Calculated properties

At the r²SCAN level, TaNbWSi6 (space group P2) shows a volume per atom of 14.1 Å³/atom. At the r²SCAN level, Ca2MoSeO8 (space group I-4) shows a shear sound speed (polycrystalline) of 3.223 km/s and a Debye temperature from elastic constants of 458.4 K. At the GGA-PBEsol level, scheelite SrWO4 shows a volume per atom of 14.5 Å³/atom. According to GGA-PBEsol, Rb2NiBr5 (space group I4mm) (on the lattice of Cs2NiBr5) has a maximum atom-resolved spin moment of 0.648 μ_B. At the PET-OMAD-S (machine-learned potential) level, CaCuPtSi2 (space group I-4m2) (+2.4% biaxial strain in the (001) plane, other dimensions held) (remark: without LO-TO splitting) shows a highest phonon wavenumber at q = 0 (without LO–TO splitting) of 362 cm^-1. According to r²SCAN, RbF2 (space group I4/mmm) (remark: doubtful: the average over energy may be far from the value at the Fermi level itself, and can even change the other way) has a density of states within about 0.4 eV of the Fermi energy of 0.868 states/eV per atom. At the GGA-PBEsol level, TiZrNi (space group I4mm) shows a density of states within about 0.2 eV of the Fermi energy of 1.110 states/eV per atom, an average band velocity magnitude at EF of 2.458 10⁵ m/s, a polycrystalline shear modulus in the Voigt-Reuss-Hill approximation of 44.93 GPa, an isotropic Young's modulus in the Voigt–Reuss–Hill (VRH) scheme of 121.6 GPa, an elastic tensor component C11 of 211.4 GPa and an elastic tensor component C12 of 91.47 GPa. According to GGA-PBEsol, AlB2-type TiB2 (space group P6/mmm) (remark: doubtful: two programs disagree under PBEsol) has a room-temperature resistivity of 6.4 μΩ·cm. Experiment gives it a resistivity of 7 μΩ cm. According to GGA-PBEsol, Au2HPS4 (space group P1) (remark: without LO-TO splitting) has a highest phonon wavenumber at q = 0 (without LO–TO splitting) of 2451 cm^-1. At the GGA-PBEsol level, NaInF2Cl2 (space group P4/mmm) shows a minimum optical phonon frequency ω_min at the Γ point (imaginary modes negative) of -61.34 cm^-1, an orientationally averaged electronic relative permittivity εr,∞ of 2.590, a strong-absorption onset (α = 10 μm⁻¹) of 4.437 eV, a reflectivity at 589 nm of 6.833 %, a real part of the complex refractive index at 589 nm of 1.708 and a k at 589 nm of 0.000. At the GGA-PBEsol level, CsNaO2Cl (space group Cm) (remark: without LO-TO splitting) shows a highest phonon wavenumber at q = 0 (without LO–TO splitting) of 1179 cm^-1. According to r²SCAN, Ca2CuO3 (space group Immm) (+1.5% uniaxial strain along [001]) has a d_max from O to its first coordination shell of 1.961 Å and a mean ε_trans of -0.430 %. According to HSE, Ga6PAs4Sb (space group Pmm2) has a theoretical bandgap of 1.17 eV. According to r2SCAN+SOC, HgScAu2Si2 (space group P-6m2) (+1.5% biaxial strain in the (0001) plane) has a density of states within about 0.2 eV of the Fermi energy of 0.300 states/eV per atom and a mean in-plane stress (negative in compression) of 2.807 GPa. According to MACE-MPA-0 (machine-learned potential), ordered Sc0.25In0.25Al0.5N (space group P2/m) (+1% biaxial strain in the (001) plane) has a volume per atom of 10.5 Å³/atom. According to r²SCAN, LiAuSn (space group P63/mmc) has a density of states within about 0.2 eV of the Fermi energy of 0.236 states/eV per atom, a Drude plasma energy ħω_p averaged over directions of 6.457 eV, a basal-plane Drude plasma energy ħω_p of 5.676 eV, an intraband plasma frequency ωp (E ∥ c) of 7.788 eV, a product of resistivity and electron mean free path, averaged over directions of 13.57 10⁻¹⁶ Ω m² and a basal-plane ρλ of 16.12 10⁻¹⁶ Ω m².